Within HSE06 hybrid DFT, an O vacancy with added S near the interface of amorphous HfO2 on amorphous InGa3Zn2O8 (0.7 Å into the amorphous InGa3Zn2O8 from interface 1) (remark: one site in one model; a nearby site is lower; a lower state of another sort isn't counted; a lower structure may be missing; includes a wider rearrangement of the stack; an unsure charge correction; not checked against measurements) is found to have a binding energy (positive if bound) relative to a free S atom (Fermi level at the VBM of amorphous InGa3Zn2O8) of 13.18 eV and a binding energy (positive if bound) relative to a free S atom (Fermi level at mid-gap of amorphous InGa3Zn2O8) of 7.46 eV. Within r2SCAN meta-GGA, a missing O atom with added S near the SiO2/Si(001) interface (model 2) (0.8 Å into the Si from interface 1) (remark: one site in one model; not checked against measurements) is found to have a binding energy (positive if bound) relative to a free S atom (charge 0 before and after) of 4.18 eV, a binding energy (positive if bound) relative to a free S atom (Fermi level at the VBM of Si) of 4.18 eV, a binding energy (positive if bound) relative to a free S atom (Fermi level at mid-gap of Si) of 4.18 eV and a binding energy (positive if bound) relative to a free S atom (Fermi level at the CBM of Si) of 4.18 eV.